{"compound": "hydroxyl-covered monoclinic HfO2(-111) with OH densities of 2.3 nm⁻² (terminal) and 2.3 nm⁻² (bridging)", "system": "F atom (bonded to Ta; accepting an H bond from O; one of 3 alike) of intact adsorbed TaF5, surface concentration Γ = 0.76 nm⁻²", "method": "PBEsol ΔSCF on r2SCAN+rVV10 geometries", "remark": "not checked against measurements; partly dissociated, with a bond stretched by over 18%; a bond of the surface opens", "F 1s CLS relative to gas-phase TaF5 (F bonded to Ta, averaged over 5 atoms) [eV]": -2.98}
{"compound": "dried non-crystalline SiO2 with strained, surface-exposed Si and free OH at an areal density of 1.4 nm⁻²", "system": "F atom (in C4F6; bonded to C; F-C 1.31 Å; one of 2 alike) of reacted hexafluorobutadiene (inserted into a surface Si-O bond), surface concentration Γ = 0.69 nm⁻²", "method": "r2SCAN ΔSCF on r2SCAN+rVV10 geometries", "remark": "not checked against measurements; one small patch, and a learned potential made the glass; the surface is metastable, as it has a lower form; other products may be lower", "F 1s core-level shift vs. gas-phase C4F6 (F bonded to C, F–C bond length 1.31 Å) [eV]": -0.59, "initial-state part of the F 1s shift (relative to F bonded to C in gaseous C4F6, F-C 1.31 Å) [eV]": -0.08, "final-state (screening) part of the F 1s shift (relative to F bonded to C in gaseous C4F6, F-C 1.31 Å) [eV]": -0.51}